DFT results

Formula	Space group	Method	Result
CrO6TeTl	P-31c, trigonal	HSE	theoretical minimum direct band gap 1.77 eV; theoretical E_g (with SOC) 1.73 eV
Br6MnPuRb	P-31c, trigonal	r2SCAN+U+rVV10	electron DOS effective mass 9.5 m0; conduction-band effective DOS at 300 K 7.3e+20 cm⁻³; energy distance to the next-lowest conduction band with the same spin orientation 0.00 eV; m_dh* 20 m0; effective density of states for holes at T = 300 K 2.2e+21 cm⁻³; energy offset ΔE to the next same-spin valence band 0.15 eV
Co3Ir4Ru	P4/mmm, tetragonal	r²SCAN	density of states at the Fermi energy 1.00 per eV per atom
C14H26N2O8	C2, monoclinic	r2SCAN+rVV10	bulk modulus divided by modulus of rigidity 2.09; longitudinal sound velocity v_L 4.97 km s⁻¹; v_t 2.69 km s⁻¹; average sound velocity 3.00 km s⁻¹; θ_D 443 K; κ_L,min 1.4 W/(m·K)
C7H8OS2	Pca2_1, orthorhombic	r2SCAN+rVV10	S 3p orbital occupancy per atom 3.4; centre of gravity of the occupied S 3p states with respect to the top of the valence band -3.39 eV
Sr2YNpO6	P21/c	r2SCAN shifted to the HSE06 gap	n_∞ 1.93; electronic part of the relative permittivity (ε_el) 3.71; n(589 nm) 1.96; double refraction at long wavelengths 0.021; Δn at 589 nm 0.024; Abbe number V_d 39
PtSc2Y	Cmcm, orthorhombic	r²SCAN	mean atoms-in-molecules (AIM) basin volume for Y 21.0 Å3; mean atoms-in-molecules (AIM) basin volume for Sc 16.9 Å3; mean atoms-in-molecules (AIM) basin volume for Pt 40.8 Å3
FeMoV2	P4/mmm, tetragonal	r²SCAN	site-projected magnetic moment of V -0.95 μ_B; site-projected magnetic moment of Mo 0.47 μ_B; site-projected magnetic moment of Fe 2.43 μ_B
B6Fe12Y	R-3m, rhombohedral	r²SCAN	μ_0M 1.52 T; spin polarisation at the Fermi level -33 %
F10NaSb3	P6_3, hexagonal	r²SCAN	formation energy per atom -2.59 eV per atom
O6PdRh2Zn	Cmmm, orthorhombic	r²SCAN	Curie transition temperature 172 K; T_MF 224 K; Curie–Weiss temperature 224 K; bandwidth of the spin-wave dispersion 230 meV
Ra5CmO6	C2/m, monoclinic	r²SCAN	total magnetic moment 0.00 μB per formula unit
Ba2MnSbSe5	Cmc2_1, orthorhombic	r2SCAN+rVV10	site-projected magnetic moment of Mn 3.89 μ_B
Y3ZnAl3Si2	P-62m	r²SCAN	elastic tensor component C11 145 GPa; elastic tensor component C12 56.2 GPa; elastic tensor component C13 60.2 GPa; elastic tensor component C33 158 GPa; elastic tensor component C44 78.0 GPa
Eu4N2HBr	R-3m	r²SCAN	electric field gradient V_zz at N 0.68 ×10²¹ V/m²; (V_xx − V_yy)/V_zz at the N site 0.00; abs(C_Q) for N 0.335 MHz; highest NQR transition frequency for N 0.251 MHz; electric field gradient V_zz at H 0.02 ×10²¹ V/m²; electric field gradient V_zz at Br 10.2 ×10²¹ V/m²
B6Mn23	Fm-3m, cubic	r²SCAN	first-neighbor distance r(Mn–B) 2.14 Å; minimum Mn–Mn interatomic distance 2.44 Å
Co2NSbSr	Cmcm, orthorhombic	r²SCAN	average Bader charge of Sr 1.43 e; average Bader charge of Co 0.23 e; average Bader charge of Sb -0.55 e; average Bader charge of N -1.34 e
Bi3GeS6	Cmc21	r2SCAN+rVV10	Bi 6s orbital occupancy per atom 2.0; occupied Bi 6s band center relative to the Fermi level -11.56 eV; Bi 6p orbital occupancy per atom 2.2; Ge 4s orbital occupancy per atom 1.3; occupied Ge 4s band center relative to the Fermi level -11.47 eV; Ge 4p orbital occupancy per atom 2.2
Ca12Cu6Ga	Im-3, cubic	r²SCAN	electron population outside the atomic regions per formula unit 1.14
NpTe2	P4/nmm, tetragonal	r2SCAN+rVV10	DOS at E_F with SOC 0.21 per eV per atom
Ra2YIrO6	Fm-3m	HSE	maximum absolute local magnetic moment on Ir (atomic-sphere integration) 0.93 μ_B; maximum absolute local magnetic moment on O (atomic-sphere integration) 0.10 μ_B
Ca4Ga3Si	Pmm2, orthorhombic	r²SCAN	position of the reflectivity dip 440 nm; reflectivity at the dip wavelength 39 %
AgBiO3	C2/m, monoclinic	r²SCAN	Im ε_inter at ħω = 0.5 eV 4.7; Im ε_inter at ħω = 0.75 eV 4.5; Im ε_inter at ħω = 1 eV 3.7; Im ε_inter at ħω = 1.25 eV 3.5; Im ε_inter at ħω = 1.5 eV 3.6; Im ε_inter at ħω = 2 eV 4.2
Al4GePd	I4_1/amd, tetragonal	r²SCAN	450 nm reflectance 65 %; 550 nm reflectance 60 %; 633 nm reflectance 58 %; 650 nm reflectance 57 %